Calculated properties

With rev-vdW-DF2//r2SCAN+rVV10, we obtain for the removal of one surface atom as YF3(g) on fluorinated bixbyite Y2O3(111) (3.1 bridging F/nm²) after adsorption of 4.1 HF/nm² (1.94 nm² supercell) (remark: not checked against measurements; a rebuilt layer, which a real surface needn't reach; an upper bound) a ΔE_rem (minimum over sites found, any ligands supplied by the surface) of 6.35 eV.
With r2SCAN+rVV10, we obtain for the reaction Si-C + H2S → Si-SH + H-C of one molecule with one Si-C bond in amorphous SiOCN with 11% H (modelled as Si40O40N18C10H14) (at one 2.03 Å bond picked for a low transition state, with the attacked Si bonded to 1 O, 1 N and 2 C, and the leaving C to 4 Si at angles of 99°, 115° and 116° to the bond) (remark: the glass is a bond-switching model) a ZPE correction to the energy of the unreacted molecule next to the bond (relative to the free gas and bare glass) of 0.05 eV and a reaction-energy zero-point correction ΔZPE (free gas and pristine glass as reference) of 0.17 eV.
Calculations on the C(O)–Sc(Hf) center in o-HfO2 (Pca2_1) (charge 0, spin 1/2, on the O site with 3 Hf at a mean 2.10 Å, about C1 symmetry, nucleus: Sc with 6 O at 2.05 to 2.31 Å and 1 C at 2.21 Å, part of the defect, 2.21 Å from the atom with the most spin) with DD-PBE0 on HSE06 geometries (remark: not checked against measurements; this charge is never the stable one; the electron may be partly the host's own) yield an eQV_zz/h at the ⁴⁵Sc nucleus of 24.4 MHz.
With HSE06, we obtain for As on Si's site near the interface of SiO2 on Si(001) (model 3) (1.6 Å into the amorphous SiO2 from interface 2, at a site bonded to 4 O) (remark: one site in one model; this method missed its lab check) a (0/-1) charge transition level above the Si VBM of 0.94 eV, a (0/-1) charge transition level below the CBM of Si of 0.19 eV, an ε(0/-1) − E_VBM, a-SiO2 of 4.98 eV and an EC − Et (0/-1, a-SiO2) of 2.49 eV.
Calculations on the reaction W-O + HBr → W-Br + H-O of one molecule with one W-O bond in a-WO3 (in the activated complex for reaction at W in 5-fold O coordination, cleaving a typical 1.91 Å bond to O that links 2 W at an angle of 108°) with r2SCAN+rVV10 (remark: a learned potential made the glass; its cells are open ones, with large voids; the attacked bond doesn't fully break) yield a Bader charge on the attacked W atom of 2.96 e, a net Bader charge on the departing O of -1.11 e, a Bader charge on the Br atom of the molecule of -0.40 e and a Bader charge on the transferred H atom of 0.40 e.
Calculations on adsorbed Al(N(CH3)2)2[MeC(NMe)2] on the aluminum/nickel-terminated (110) surface of NiAl (Me-amd: N,N'-dimethylacetamidinate) with r2SCAN+rVV10//rev-vdW-DF2 (remark: the same calculation in rev-vdW-DF2 missed its lab check on binding energies) yield an adsorption free energy in the harmonic approximation at 300 °C and 10 Pa of -0.22 eV and an adsorption free energy in the harmonic approximation at 400 °C and 10 Pa of 0.17 eV.
Calculations on the recoil ejection of MgCl from the surface of MgO(100) with 2 Cl substituted for each O at 5.7 per nm², from the bare surface (outward normal recoil on the MgCl moiety as a whole, bridging ligands shared with neighbours included, surface coordination 5 Mg-Cl/1 Cl-Mg, Mg 1.42 Å down from the highest atom, 1.41 nm² surface cell, 0 K) with r²SCAN yield an average QTAIM charge of the Mg atoms directly bonded to it before the impulse of 1.68 e.
With DD-PBE0 on HSE06 geometries, we obtain for the Ti(Al)–Zn(Al) center in AlN (charge -1, spin 1/2, about Cs symmetry, nucleus: N with 3 Al at 1.87 Å and 1 Ti at 2.10 Å, 2.1 Å from the atom with the most spin) a ¹⁴N isotropic hyperfine coupling constant of -3.03 MHz, a ¹⁴N dipolar HFCC A_dip (A∥ = A_iso + 2A_dip) of 1.16 MHz, a ¹⁴N quadrupole coupling constant e²qQ/h of 0.27 MHz and a Voronoi spin population of the atom of 0.028 electrons.